r2SCAN run on In2O3 (space group Ia-3) with 6.25% of the In atoms replaced by Tl (1.9×10²¹ cm⁻³), periodic array of neutral dopants, site beside 6 O, at the undoped r2SCAN lattice, a competing form, moved to the site beside 6 O, site symmetry -3 (remark: not checked against measurements) finished: energy relative to the preferred form with site symmetry 2 = 0.06 eV, average first-shell distance around thallium = 2.261 Å, shift of Tl away from its nominal lattice site = 0.00 Å
r2SCAN run on Tl-doped In2O3 (Ia-3, 9.5×10²⁰ cm⁻³, 3.12% of In sites substituted), periodic array of neutral dopants, site beside 6 O, at the undoped r2SCAN lattice, a competing form, moved to the site beside 6 O, site symmetry -3 (remark: not checked against measurements) finished: energy relative to the preferred form with site symmetry 2 = 0.06 eV, average first-shell distance around thallium = 2.262 Å, shift of Tl away from its nominal lattice site = 0.00 Å